a-SiO2 with an OH site density of 4.1 sites/nm², reaction C2H6ClOSi* + H* → C2H7ClOSi at a full inhibitor layer of dichlorodimethylsilane (bound by SiMe2Cl2 + H* → SiC2H6Cl* + HCl; 2.8 per nm²), lateral cell area: 1.45 nm²
functional: ωB97M-V//r2SCAN+rVV10
remark: r2SCAN+rVV10 missed its lab check on layers' densities and losses; one patch of a glass that a learned potential made; the slab has a lower form
energy barrier: 1.95 eV
ΔE_rxn to the adsorbed products: 1.83 eV
ΔE_rxn to the separated products: 2.55 eV
E_des of the gaseous product: 0.72 eV

NH2- and H-passivated Si(100)-2×1 with one of each per dimer, lined up on opposite sides of the dimer row, reaction N-H* + AlMe2(OiPr) → N-AlMe(OiPr)* + CH4 (first ligand exchange), periodic cell with a 1.18 nm² cross section
functional: RPBE//r2SCAN+rVV10
remark: r2SCAN+rVV10 missed its lab check on barriers
E(TS) − E(adsorbed reactants): 1.03 eV
relative energy of the TS (separated reactants = 0): 0.69 eV
reverse activation energy relative to the adsorbed products: 1.28 eV